{"compound": "monoclinic Co1 Pd14 Sc1 Th4", "space_group": "C2/m", "system": "(001) surface", "method": "DFT (r2SCAN)", "vacuum work function [eV]": 4.08}
{"compound": "tetragonal Cu1 In5 Sr1", "space_group": "P4/mmm", "method": "DFT (r2SCAN)", "formation energy [eV atom⁻¹]": -0.24}
{"compound": "cubic CsFeO2", "method": "r2SCAN+U", "average volume per atom [Å³/atom]": 19.4}
{"compound": "orthorhombic Co1 Mg1 S3 Sn1", "space_group": "Pnma", "method": "DFT (r2SCAN)", "total magnetic moment per atom [μB/atom]": 0.00}
{"compound": "tetragonal Au1 Bi2 Ir1 Y2", "space_group": "P-4m2", "method": "r2SCAN+D4", "K0 [GPa]": 93}
{"compound": "tetragonal Mg1 Np1 O6 Ti1", "space_group": "P42nm", "method": "DFT (r2SCAN)", "highest magnetic moment on any atom [μ_B]": 1.02, "μ0M [T]": 0.00, "energy of the lowest non-ferromagnetic order relative to the ferromagnetic state [meV per magnetic atom]": -0.7}
{"compound": "monoclinic Cu1 F7 Na1 V1", "space_group": "C2/c", "method": "hybrid DFT (HSE06)", "formation energy [eV atom⁻¹]": -2.74}
{"compound": "trigonal Ge1 O8 Si3", "space_group": "P3221", "method": "DFT (r2SCAN)", "shear modulus [GPa]": 39, "elastic modulus [GPa]": 90}
{"compound": "VPdP", "space_group": "Pnma", "method": "a learned potential, on a structure that the potential relaxed and DFT didn't", "volume of the MLFF-optimized structure without DFT optimization [Å³/atom]": 13.51, "MLIP formation energy (MLIP-relaxed structure, no DFT relaxation) [eV atom⁻¹]": -0.610, "ML-potential decomposition energy (negative if stable, structure relaxed by the potential and not by DFT) [meV atom⁻¹]": 110}
{"compound": "monoclinic Mn2 Sc1 Si1", "space_group": "C2", "method": "DFT (r2SCAN)", "K0 [GPa]": 90}
{"compound": "TeSeO", "space_group": "P-1", "method": "r2SCAN+rVV10", "total magnetic moment per atom [μB/atom]": 0.00}
{"compound": "tetragonal Ga2 Ge1 S1", "space_group": "I-42d", "method": "r2SCAN+rVV10", "formation energy [eV atom⁻¹]": -0.37}
{"compound": "cubic As4 Mn4 Ni3", "space_group": "P-43m", "method": "DFT (r2SCAN)", "total magnetic moment per atom [μB/atom]": 1.47}
{"compound": "rhombohedral Co1 O3 Rh1", "space_group": "R3c", "system": "(0001) surface, no spin", "method": "DFT (r2SCAN)", "remark": "may be polar", "surface energy σ [J/m2]": 1.74}
{"compound": "FeCo3Ni2", "space_group": "P-62m", "system": "(10-10) surface", "method": "DFT (r2SCAN)", "surface energy σ [J/m2]": 2.43}
{"compound": "monoclinic Bi1 F2 O3 Ru1", "space_group": "C2/c", "method": "DFT (r2SCAN)", "max. AM spin splitting [eV]": 0.69, "average altermagnetic spin splitting [eV]": 0.168, "altermagnetic (AM) stabilisation energy ΔE = min(E_non-AM) − min(EAM) [meV per magnetic atom]": 15.1}